First-principles data

## YMgAg4 [C2/m]
r2SCAN results
⟨V_Bader⟩(Y): 15.6 Å^3
⟨V_Bader⟩(Mg): 6.5 Å^3
⟨V_Bader⟩(Ag): 24.0 Å^3